Calculations on solid Ba(C5Me5)2(C4H13N3) (C4H13N3 has SMILES NCCNCCN) (molecular crystal, space group C2/c, 4 formula units per primitive cell, an ordered model of a disordered crystal) with rev-vdW-DF2 yield a lowest Γ-point optical phonon wavenumber of 12 cm^-1.
With rev-vdW-DF2, we obtain for solid Ru(C11H17)(C7H5F6) (C11H17 has SMILES CCc1c(C)c(C)[c-](C)c1C, C7H5F6 has SMILES C=C(C=C([CH2-])C(F)(F)F)C(F)(F)F) (molecular crystal, space group P21, 2 formula units per primitive cell) a lowest Γ-point optical phonon wavenumber of 11 cm^-1.
Calculations on solid Pb(C9H10NS2)2 (C9H10NS2 has SMILES CN(Cc1ccccc1)C(=S)[S-]) (molecular crystal, space group P2/c, 2 formula units per primitive cell) with rev-vdW-DF2 yield a lowest Γ-point optical phonon wavenumber of 19 cm^-1.